Computed values

NbWMo4 [Cmm2], (010) surface, 8.9 Å film / r2SCAN / work function Φ 4.60 eV
orthorhombic CuGe2As3 (1 0 0) [Imm2], 7.9 Å thick layer / PBEsol / work function Φ 4.90 eV